{"formula": "Zr5As2Te4", "sg": "No. 166", "case": "(0001) face", "xc": "DFT-r2SCAN", "adsorption energy of whole H2O in r2SCAN [eV]": -0.09}
{"formula": "Pd5Te6", "sg": "C2/m", "xc": "r²SCAN+rVV10", "net magnetic moment [μB/atom]": 0.00}
{"formula": "VCu3Se2S2", "sg": "No. 35", "case": "Ni atom occupying a Cu lattice site", "xc": "the study of a defect (r²SCAN, against HSE06's band edges)", "defect's formation energy in mid-gap, under the growth that favours it [eV]": 0.20}
{"formula": "Cs3Bi2I6Cl3", "sg": "P-3m1", "xc": "r²SCAN+rVV10", "net magnetic moment [μB/atom]": 0.00}
{"formula": "Pt5CdP", "sg": "P4/mmm", "case": "(113) surface", "xc": "DFT-r2SCAN", "surface energy [J/m2]": 1.51}
{"formula": "Cd2ZnSe3", "sg": "Cmc21", "xc": "DFT-r2SCAN", "shear modulus [GPa]": 19, "Young's modulus [GPa]": 50}
{"formula": "NiSi3", "sg": "No. 11", "case": "(100) face", "xc": "DFT-r2SCAN", "adsorption energy of whole H2O in r2SCAN [eV]": -0.34}
{"formula": "Rh7Ti", "sg": "No. 225", "xc": "DFT-r2SCAN", "formation energy [eV/atom]": -0.35}
{"formula": "Mg4ZnO5", "sg": "I4/m", "xc": "r²SCAN+rVV10", "shear modulus [GPa]": 123, "Young's modulus [GPa]": 300}
{"formula": "PdNi2Se2", "sg": "No. 139", "xc": "DFT-r2SCAN", "formation energy [eV/atom]": -0.28}
{"formula": "Zn8Ta7O28As", "sg": "No. 8", "xc": "r²SCANh", "calculated band gap with spin-orbit coupling [eV]": 5.00, "density [g/cm³]": 6.61, "energy above competing phases [meV/atom]": 93}
{"formula": "CuInSnSe4", "sg": "I-4", "observed": "CuInSnSe4 (tetragonal): band gap = 0.71 eV", "xc": "DFT-HSE06", "calculated least direct gap [eV]": 1.26, "calculated band gap with spin-orbit coupling [eV]": 1.16}
{"formula": "HgC4N2H14Br4", "sg": "No. 14", "xc": "DFT-HSE06", "calculated band gap [eV]": 2.62}
{"formula": "alpha-titanium monoxide", "sg": "No. 12", "case": "(010) face", "xc": "RPBE", "adsorption energy of H by RPBE [eV]": -0.582}
{"formula": "kagome-staircase nickel orthovanadate", "case": "neutral Ni vacancy, nickel-rich environment", "xc": "r²SCAN+U", "formation energy [eV]": 5.01}
{"formula": "CuGa2(SeO3)4", "sg": "P21/c", "xc": "r²SCAN+U+rVV10", "exfoliation energy [meV/Å²]": 20.1}
{"formula": "Sc2MnNiO6", "sg": "No. 14", "case": "start: r²SCAN", "xc": "spin-polarised G₀W₀@r²SCAN", "margin from the conduction edge up to the lowest empty d level by G0W0 from r2SCAN [eV]": 0.00}
{"formula": "PbTe2", "sg": "No. 164", "xc": "vdW-DF3-opt2", "net magnetic moment [μB/atom]": 0.00}
{"formula": "NiCsAs", "sg": "No. 129", "xc": "r²SCAN+rVV10", "remark": "the magnetic order is undecided", "net magnetic moment [μB/atom]": 0.08}
{"formula": "Sc2GeTe4", "sg": "No. 12", "xc": "DD-r²SCANH with spin-orbit coupling", "calculated band gap [eV]": 1.20}
{"formula": "Hg3Cd8MoTe12", "sg": "P1", "xc": "r²SCAN+rVV10", "bulk modulus [GPa]": 42}
{"formula": "ZrBa4As4", "sg": "No. 218", "xc": "r²SCAN+rVV10", "net magnetic moment [μB/atom]": 0.00}
{"formula": "AlAsO3 (aluminum arsenite)", "sg": "No. 62", "xc": "DFT-r2SCAN", "density [g/cm³]": 5.05, "energy above competing phases [meV/atom]": 250, "cohesive energy [eV/atom]": 5.04}
{"formula": "LaC2IO6", "sg": "C2/c", "case": "(110) surface", "xc": "r²SCAN+rVV10", "surface energy [J/m2]": 0.69}